| Formula | Case | Method | Remark | Result |
|---|---|---|---|---|
| gas-phase dissociative ionization e⁻ + Si(vinyl) → Si⁺ + C2H3 + 2 e⁻ | - | PBE0-D3(BJ)//ωB97X-D3(BJ) | not checked against measurements | minimum energy thermochemically required for the reaction at 0 K 11.66 eV |
| clean Si0.75Ge0.25(001)-2×1 | band of the Si-Si stretch of SiH2 bonded to two Si (mixed with the motion of the slab's own bonds; Si-Si stretch of SiH2 bonded to Si; one mode per cell) at the reacting site after the step Si2H6(g) → Si2H5* + H* (at the two atoms of one dimer (bare Si and bare Si)), 2.4 nm² cell | rev-vdW-DF2 | the product may have lower forms | harmonic frequency 444 cm^-1 |
| formation of PtCl(CO)2* and SiCl4* from PtCl2(CO)2* and SiCl3* on the Si-terminated (011) facet of PtSi (unit cell with b < a < c) | - | rev-vdW-DF2 | this method missed its lab check; a pose with a barely broken bond is lower; further bonds break past the saddle | energy barrier measured from the isolated adsorbed reactants 0.47 eV |
| bilayer of GaSe-type In2SSe (Se-In-In-S from the bottom) on InSe in AbbA CbbC stacking | sites lettered from the bottom, anions in capitals, strained to a common lattice | HSE06 on r2SCAN+rVV10 geometries | not checked against measurements | theoretical energy band gap 1.92 eV |
| zinc-blende silicon carbide | Cu_i, charge +1, no free-carrier scattering, 1e20 defects/cm³ | PBEsol (partly with r2SCAN force constants) + T-matrix and Boltzmann transport | the same calculation in r2SCAN missed its lab check on dopants that give free carriers; the defect's scattering is probably a little low | mode-averaged phonon-defect scattering rate at 2 THz with only the interatomic force constants (IFCs) perturbed 0.098 ns⁻¹; mode-averaged phonon-defect scattering rate at 3 THz with only the interatomic force constants (IFCs) perturbed 0.58 ns⁻¹; mode-averaged phonon-defect scattering rate at 4 THz with only the interatomic force constants (IFCs) perturbed 2.2 ns⁻¹; mode-averaged phonon-defect scattering rate at 6 THz with only the interatomic force constants (IFCs) perturbed 16 ns⁻¹; mode-averaged phonon-defect scattering rate at 8 THz with only the interatomic force constants (IFCs) perturbed 64 ns⁻¹; mode-averaged phonon-defect scattering rate at 12 THz with only the interatomic force constants (IFCs) perturbed 87 ns⁻¹ |
| Ta(N(CH3)2)(NH)* → Ta(NH)* + N(CH3)2* on the N-terminated ε-TaN(10-11) surface | - | r2SCAN+rVV10//rev-vdW-DF2 | this method puts whole depositions too far uphill | reaction energy at infinite separation of the adsorbed species 0.23 eV |
| β-Si3N4(0001) with 6.0 NH2 and 6.0 NH per nm² | band of the antisymmetric N-H stretch of weakly hydrogen-bonded NH2 bonded to Si (2 modes per cell) at the reacting site before the step N-H* + SiH3(NiPr2) → N-SiH3* + HNiPr2, 1.5 nm² cell | r2SCAN+rVV10 | such values missed their lab check in r2SCAN+rVV10 | ω_harm (intensity-weighted mean) 3601 cm^-1; harmonic wavenumber with deuterium substituted for hydrogen 2654 cm^-1 |
| Ti(NH)I4* dissociation into TiI4* and NH* on the N/Ti-terminated TiN(100) surface | - | rev-vdW-DF2 | the saddle has no imaginary mode on a rigid slab | Ti–N distance in the transition state, breaking bond 3.28 Å; transition-state net Bader charge of the adsorbate -1.36 e; ZPE(TS) − ZPE(reactant state) -0.01 eV |
| SrTiO3 in its perovskite form | (110) film clamped to the lattice of SrNbO3, space group Cc | PBEsol | not checked against measurements | minimum Γ-point optical phonon wavenumber (20-atom cell, without LO/TO splitting) 40 cm^-1; frequency of the hardest optical Γ mode in the 20-atom cell with no LO-TO correction 793 cm^-1 |
| an isolated pair of neutral Cl and As atoms | lowest electronic state found, relative to the separate atoms | scalar-relativistic r2SCAN | not checked against measurements | pair potential V(r) at r = 1.1 Å 62.72 eV; pair potential V(r) at r = 1.2 Å 39.76 eV; pair potential V(r) at r = 1.3 Å 24.21 eV; pair potential V(r) at r = 1.4 Å 13.87 eV; pair potential V(r) at r = 1.5 Å 7.119 eV; pair potential V(r) at r = 1.6 Å 2.774 eV |
| the aqueous cleavage of the Sn-O bond of Sn(OH)3-OGa(OH)2(H2O) (a cluster model of an oxide of In, Ga, Zn or Sn, such as IGZO or ITO) by HF with H3O⁺ | 3 further explicit waters, etchant at 1 mol/L, its parts already together, a path on which the metal first binds the new group | LC-ωPBE-D3(BJ)/SMD//B3LYP-D4 | this method missed its lab check; the change with temperature is unreliable; the metal has fewer neighbors than in many solids, so may react far more easily than its film; the metal may hold too few waters; ωB97M-V's barriers on metals are below measured ones; forms with a further bridge, which can be much lower, were left out | base-10 logarithm of the per-bond Eyring rate in s⁻¹ at 80 °C and a pre-associated etchant concentration of 1 mol L⁻¹ 4.5 |
| SiO2(101) surface (α-cristobalite) bearing 4.9 OH/nm² as single silanols | reaction O-Co(C5H5)* + H2O → O-Co(OH)* + CpH (co-reactant's ligand exchange; following O-H* + CoCp2 → O-Co(C5H5)* + CpH; the grafted Co is bonded to one O and one OH of the surface), 1.63 nm² cell | transition-state theory on r2SCAN+rVV10 | this method missed its lab check on barriers; a spin crossing wasn't calculated; the products lie above the transition state; the reference surface isn't in its lowest form; the reference surface relaxed to a lower form | lg(r/s⁻¹) per free surface site, gas → TS, 1 Torr, 100 °C -1.2; lg(r/s⁻¹) per free surface site, gas → TS, 1 Torr, 200 °C -0.6; lg(r/s⁻¹) per free surface site, gas → TS, 1 Torr, 300 °C -0.2; lg(r/s⁻¹) per free surface site, gas → TS, 1 Torr, 400 °C 0.1 |
| Gd-doped wurtzite GaN with Gd on 33.3% of cation sites | (0001) film at -1% biaxial strain, one quasi-random Ga32Gd16N48 cell | r2SCAN | not checked against measurements | lattice parameter a 3.379 Å; lattice constant c 5.425 Å |
| amorphous form of HfF4 | reaction Hf(py)2* + 4 F* → Hf vacancy + HfF4(py)2(g) (py = pyridine) at a top Hf atom (originally bonded to 6 F), 1.39 nm² cell | r2SCAN+rVV10 | not checked against measurements; a state may be metastable; one site of one small amorphous model | E_des(etch product) 3.60 eV |
| gas-phase reaction GeMe3(OtBu) → GeMe3(OH) + Me2C=CH2 | - | CCSD(T)//PBE0-D3(BJ) | not checked against measurements | heat of reaction at 298 K (ΔH, negative if exothermic) 56.4 kJ/mol |
| NO-covered Al-terminated RuAl(100) | 1.07 nm² cell | optB88-vdW//rev-vdW-DF2 | not checked against measurements; the surface itself rearranges; at best metastable in rev-vdW-DF2 | adsorption energy per adsorbate averaged over the adlayer, 9.3 per square nanometre, negative if bound -3.04 eV; adsorption energy per adsorbate averaged over the adlayer, 10.2 per square nanometre, negative if bound -2.85 eV; adsorption energy per adsorbate averaged over the adlayer, 11.2 per square nanometre, negative if bound -2.66 eV |
| gas-phase reaction NbF5(NH3) → NbF5 + NH3 | - | a collision-limit estimate on PBE0-D3(BJ) | not checked against measurements | log10 k_∞ (s⁻¹), upper bound, 200 °C 5.3; log10 k_∞ (s⁻¹), upper bound, 300 °C 7.4; log10 k_∞ (s⁻¹), upper bound, 400 °C 8.8 |
| gaseous NCl2Br | name: bromodichloroamine | B2GP-PLYP-D3(BJ)//ωB97X-D3(BJ) | not checked against measurements | adiabatic ionization energy 9.34 eV; vertical electron affinity (VEA) 1.31 eV; EA_ad (anion greatly elongated) 2.50 eV; VDE (anion optimizes to a highly stretched structure) 3.38 eV |
| aqueous reaction Si(OH)3(CH=CH2) + HF → CH2(=CH2) + SiF(OH)3 | undissociated molecules at 1 mol/L in pure water, no explicit solvent | PBE0-D3(BJ)/SMD//B3LYP-D4 | checked against only a few measurements; the continuum hydrates HF too weakly | ΔG_rxn at 25 °C -129.7 kJ/mol |
| bond scission of adsorbed RuO4 that gives RuO3* and O* on ruthenium (0001) | - | rev-vdW-DF2 | it probably has a faster way to split; the saddle is mainly another motion than the bond's breaking; further bonds break past the saddle | Ru–O distance in the transition state, breaking bond 2.11 Å; transition-state imaginary-mode wavenumber with immobile slab atoms, sign dropped 59 cm^-1; transition-state net Bader charge of the adsorbate -2.20 e; ZPE(TS) − ZPE(reactant state) 0.00 eV |
| cubic indium sesquioxide | Cr_In, on the In site with 6 O neighbours at a mean 2.18 Å, net spin 2 μB at charge +1 and 3 μB at charge 0, in a metastable form at charge +1 | DD-r2SCAN | the host also self-traps holes; from an extrapolated curve; such barriers missed their lab check, and real ones can be far lower | classical hole capture barrier at charge 0 from the configuration coordinate diagram 0.02 eV |
| underdense amorphous InGaZnO4 of density 4.75 g/cm³ | O atom (bonded to 1 Ga and 3 Zn at 1.86 to 2.07 Å), defect-free, quenched sample 4 | HSE06 on r2SCAN geometries | such values missed their lab check; a learned potential made the glass | ¹⁷O NMR quadrupolar coupling parameter C_Q -1.63 MHz |
| pristine Mo(110) | N atom (bonded to 2 C and Ta, and to Mo of the surface; one of 3 alike) of intact adsorbed Ta(NMe2)5, coverage 0.89 per nm² | RPBE ΔSCF on r2SCAN+rVV10 geometries | not checked against measurements; partly dissociated, with a bond stretched by over 18%; at best metastable, as a reacted form is lower | core-level N 1s binding-energy shift (relative to N bonded to 2 C and Ta in gaseous Ta(NMe2)5, 1.45, 1.45 and 2.04 Å from its heavy neighbours, after adding the adsorbate-free surface's work function) 0.24 eV |
| Si(100)-(2×1), with one Cl on each dimer atom | GeCl4 adsorbed, 1.18 nm² cell, gas at 10 Pa | transition-state theory on optB88-vdW//r2SCAN+rVV10 | not checked against measurements | log10(θ) at adsorption-desorption equilibrium for the intact molecule, 250 °C, reactions ignored -8.8 |
| anatase titania | Sb_Ti | r2SCAN | - | net atomic charge of Sb from Bader analysis, defect charge state +1 3.18 e |
| Si-O bond breaking by H2O2(aq), without O-O scission, in SiO2 modeled as a Si(OH)2F-OSiH3 cluster | 3 further explicit waters, etchant at 1 mol/L, associative path | ωB97M-V/SMD//B3LYP-D4 | this method missed its lab check | electronic energy of the pre-reaction complex with respect to the separated reactants -43.8 kJ/mol; electronic energy change from the isolated reactants to the first TS (silicon–oxygen bond formation and hydrogen transfer) -9.3 kJ/mol; E_el(INT1, adduct) − E_el(separated reactants) -14.4 kJ/mol; electronic energy of TS2 (H transfer) relative to the separated reactants 11.3 kJ/mol; E_el(INT2, adduct) − E_el(separated reactants) 3.7 kJ/mol; E_elec(TS3, Si–O cleavage) − ΣE_elec(isolated reactants) 11.8 kJ/mol |
| HBr/MoSi2(10-11) (hexagonal phase, Si termination) | - | rev-vdW-DF2 | - | intramolecular Br–H bond length of the adsorbed species 1.46 Å |
| a-InGaZnO (In:Ga:Zn = 2:2:1) | O atom (bonded to 2 Ga and 1 Zn at 1.82 to 1.97 Å), defect-free, quenched sample 6 | HSE06 on r2SCAN geometries | such values missed their lab check; a learned potential made the glass | ¹⁷O NMR quadrupolar coupling parameter C_Q 5.22 MHz |
| AlH(CH3)2Br* dissociation into AlH(CH3)Br* and CH3* on the Al/Sc-terminated Al3Sc(111) surface | - | optB88-vdW//rev-vdW-DF2 | this method puts whole depositions too far uphill | reaction energy at infinite separation of the adsorbed species 0.07 eV |
| interstitial-type O defect near the boundary of non-crystalline SiO2 on non-crystalline InGaZnO4 | 3.0 Å into the amorphous InGaZnO4 from interface 2, bonded to 1 In + 1 O at charge +1, bonded to 3 In at charge -2 | HSE06 | one site in one model; includes a wider rearrangement of the stack; this method missed its lab check; includes rebonding | vertical charge transition level above the VBM of amorphous InGaZnO4 (charge +1 → 0) 3.39 eV; relaxation energy after the vertical transition from charge +1 to 0 1.92 eV; vertical charge transition level above the VBM of amorphous InGaZnO4 (charge 0 → +1) 0.10 eV; relaxation energy after the vertical transition from charge 0 to +1 1.36 eV; mass-weighted displacement ΔQ between charge states +1 and 0 10.1 amu^½ Å |
| Zn/Zr co-substituted wurtzite GaN with cation-site fractions of 8.33% Zn and 8.33% Zr | (0001) film at 0% biaxial strain, one quasi-random Ga40Zn4Zr4N48 cell | PBEsol | not checked against measurements | longitudinal wave velocity along the c axis at constant electric displacement 7.37 km s⁻¹ |
| (Ga, Ta)-codoped t-Hf0.5Zr0.5O2 (P42/nmc) with dopants on 12.5% and 12.5% of cation sites, respectively | stress-free, one quasi-random Hf12Zr12Ga4Ta4O64 cell | r2SCAN+rVV10 | not checked against measurements | shortest axis of the pseudocubic unit cell 5.022 Å; median of the three pseudocubic lattice parameters 5.025 Å; longest pseudocubic axis 5.227 Å |